Computed values

Formula & Case & Theory & Remark & Result \\
\hline
amorphous In-Ga-Zn oxide (In:Ga:Zn = 1:3:6) & O atom (neighbours Ga at 1.86 Å (which has 4 O), Zn at 1.96 Å (4 O), In at 2.15 Å (6 O); 2.49 Å from the defect) at an O vacancy (charge +2; the missing O was bonded to 1 Ga and 3 Zn; nearest metals Zn at 2.1 Å, Ga at 2.3 Å, Zn at 2.5 Å, Zn at 2.6 Å and Zn at 3.1 Å), 1 eV broadening, energy scale calibrated to ZnO's measured peak & LAK with a full core hole on r2SCAN geometries & not checked against measurements; a learned potential made the glass; includes a lasting rearrangement of the glass & O K-edge absorption cross section at the 1st of 2 peaks 0.92 Mb; X-ray absorption cross-section σ at the 2nd of 2 O K-edge peaks 0.42 Mb \\
InGaZnO$_{4}$ quenched into the amorphous state at 3 K ps⁻¹ & O atom (neighbours Ga at 1.84 Å (which has 4 O), Zn at 1.94 Å (4 O), In at 2.14 Å (6 O); 3.08 Å from the defect) at an O vacancy (charge +2; the missing O was bonded to 1 Ga and 2 Zn; nearest metals Ga at 2.0 Å, Zn at 2.1 Å, Zn at 2.7 Å, Ga at 3.1 Å and Ga at 3.1 Å), 1 eV broadening, energies calibrated against the measured ZnO peak & LAK with a full core hole on r2SCAN geometries & not checked against measurements; a learned potential made the glass; the structure isn't a minimum in HSE06; includes a lasting rearrangement of the glass & O K-edge absorption cross section at the 1st of 2 peaks 1.04 Mb; X-ray absorption cross-section σ at the 2nd of 2 O K-edge peaks 0.47 Mb \\
a-InGaZnO (In:Ga:Zn = 5:1:3) & O atom (neighbours Zn at 1.98 Å (which has 4 O), Zn at 1.99 Å (4 O), In at 2.24 Å (6 O), In at 2.38 Å (6 O)), melt-quench model no. 1, without defects, 1 eV smearing, energy calibration from the experimental ZnO peak position & r2SCAN with half a core hole & not checked against measurements; a learned potential made the glass & O K-edge absorption cross section at the 1st of 3 peaks 0.89 Mb; X-ray absorption cross-section σ at the 2nd of 3 O K-edge peaks 1.18 Mb; O K-edge XANES intensity at the top of peak 3 of 3 (as a cross section) 0.48 Mb \\
amorphous In-Ga-Zn oxide (In:Ga:Zn = 10:1:1) & O atom (neighbours In at 2.08 Å (which has 6 O), In at 2.12 Å (5 O), In at 2.17 Å (5 O)), defect-free, quenched sample 4, 1 eV broadening, energy scale calibrated to ZnO's measured peak & r2SCAN with a full core hole & not checked against measurements; a learned potential made the glass & O K-edge absorption cross section at the 1st of 5 peaks 1.10 Mb; X-ray absorption cross-section σ at the 2nd of 5 O K-edge peaks 0.58 Mb; O K-edge XANES intensity at the top of peak 3 of 5 (as a cross section) 0.59 Mb; oxygen K-edge X-ray absorption cross section at peak 4 of 5 0.56 Mb; oxygen K-edge X-ray absorption cross section at peak 5 of 5 0.47 Mb \\
a-InGaZnO (In:Ga:Zn = 2:1:1) & O atom (neighbours Ga at 1.89 Å (which has 4 O), In at 2.07 Å (4 O), In at 2.30 Å (6 O); 2.07 Å from the defect) at an O vacancy (charge +2; the missing O was bonded to 4 In; nearest metals In at 2.1 Å, In at 2.2 Å, In at 2.6 Å, In at 2.9 Å and In at 3.5 Å), 1 eV broadening, energies calibrated against the measured ZnO peak & LAK with a full core hole on r2SCAN geometries & not checked against measurements; a learned potential made the glass & O K-edge absorption cross section at the 1st of 3 peaks 1.07 Mb; X-ray absorption cross-section σ at the 2nd of 3 O K-edge peaks 0.63 Mb; O K-edge XANES intensity at the top of peak 3 of 3 (as a cross section) 0.66 Mb \\
amorphous In-Ga-Zn oxide (In:Ga:Zn = 4:1:1) & O atom (neighbours Ga at 1.91 Å (which has 4 O), Zn at 2.04 Å (4 O), In at 2.14 Å (5 O), In at 2.21 Å (6 O); 3.8 Å from the defect) at an O vacancy (charge +2; the missing O was bonded to 2 In, 1 Ga and 1 Zn; nearest metals Ga at 2.3 Å, In at 2.3 Å, In at 2.5 Å, Zn at 2.7 Å and In at 3.6 Å), 1 eV broadening, energy scale calibrated to ZnO's measured peak & r2SCAN with half a core hole & not checked against measurements; a learned potential made the glass; includes a lasting rearrangement of the glass & O K-edge absorption cross section at the 1st of 4 peaks 1.11 Mb; X-ray absorption cross-section σ at the 2nd of 4 O K-edge peaks 1.15 Mb; O K-edge XANES intensity at the top of peak 3 of 4 (as a cross section) 0.79 Mb; oxygen K-edge X-ray absorption cross section at peak 4 of 4 0.56 Mb \\
a-InGaZnO (In:Ga:Zn = 1:3:2) & O atom (neighbours Zn at 1.96 Å (which has 5 O), Zn at 2.05 Å (5 O), Zn at 2.05 Å (5 O), In at 2.11 Å (6 O)), melt-quench model no. 3, without defects, 1 eV smearing, energy calibration from the experimental ZnO peak position & LAK with a full core hole on r2SCAN geometries & not checked against measurements; a learned potential made the glass & O K-edge absorption cross section at the 1st of 3 peaks 1.08 Mb; X-ray absorption cross-section σ at the 2nd of 3 O K-edge peaks 0.57 Mb; O K-edge XANES intensity at the top of peak 3 of 3 (as a cross section) 0.75 Mb \\
amorphous In-Ga-Zn oxide (In:Ga:Zn = 3:1:2) & O atom (neighbours Ga at 1.85 Å (which has 4 O), Zn at 2.04 Å (4 O), In at 2.19 Å (6 O)), defect-free, quenched sample 1, 1 eV broadening, energy scale calibrated to ZnO's measured peak & r2SCAN with a full core hole & not checked against measurements; a learned potential made the glass & O K-edge absorption cross section at the 1st of 2 peaks 1.02 Mb; X-ray absorption cross-section σ at the 2nd of 2 O K-edge peaks 0.38 Mb \\